Q: What does r2SCAN give for SrAsO₃ (space group Cm, no. 8)?
A: The distance to the next valence band is 1.30 eV.

Q: What does r2SCAN+rVV10 give for Se₃S₂ (space group Cc, no. 9)?
A: The distance to the next valence band is 0.02 eV.

Task: estimate the r2SCAN+rVV10 result for C₆H₄N₂O₇U (space group C2, no. 5).
Answer: distance to the next valence band 0.01 eV

Task: estimate the r2SCAN+rVV10 result for C10H22O2 (space group P21/c).
Answer: distance to the next valence band 0.00 eV

Q: What does r2SCAN+rVV10 give for WMoSe4 (space group P-6m2)?
A: The distance to the next valence band is 0.35 eV.

Q: What does r2SCAN give for Al2AsS4 (space group P4/nnc)?
A: The distance to the next valence band is 0.00 eV.

Task: estimate the r2SCAN+rVV10 result for K₂CeCl₆ (space group C2/m, no. 12).
Answer: distance to the next valence band 0.03 eV

Task: estimate the r2SCAN result for TeO₃ (space group R-3c, no. 167).
Answer: distance to the next valence band 0.00 eV

Task: estimate the r2SCAN result for Ba₂YVO₆ (space group Fm-3m, no. 225).
Answer: distance to the next valence band 0.00 eV

Task: estimate the r2SCAN+rVV10 result for HS2IO8 (space group P21/c).
Answer: distance to the next valence band 0.00 eV

Q: What does r2SCAN give for K₃LaO₃ (space group Imma, no. 74)?
A: The distance to the next valence band is 0.00 eV.

Task: estimate the r2SCAN+rVV10 result for Cs₂Mg₂Te₂Se (space group C2/m, no. 12).
Answer: distance to the next valence band 0.07 eV